Calculated properties

At the HSE06 level, a neutral missing O atom (v_O) (next to 1 Ca, 1 In and 1 Os) in Ca2OsInO6 (P2_1/c) (40-atom supercell) (remark: not the ground state) shows a calculated widest DOS gap near the Fermi level E_F of 1.964 eV, a calculated occupied-unoccupied gap of 1.964 eV, a net magnetic moment of the simulation cell (spin only) of 12 μB and a largest atomic spin magnetic moment of 1.696 μB.
According to r2SCAN, the (0001) Pt3Sn surface (P6_3/mmc) (slab thickness = 4.6 Å) has a nearest-neighbor distance averaged over all atoms of 2.780 Å, a vertical distance between the film's topmost and bottommost nuclei of 2.588 Å and a minimum interatomic distance of 2.752 Å.
According to r2SCAN, the (010) PdGaF6 surface (P-1) (slab thickness = 3.7 Å) has a nearest-neighbor distance averaged over all atoms of 1.861 Å, a vertical distance between the film's topmost and bottommost nuclei of 3.092 Å and a minimum interatomic distance of 1.760 Å.
According to WC, the (100) Rh4Co5 surface (I4/mmm) (slab thickness = 7.7 Å) has a net magnetic moment μ of 1.21 μB per atom.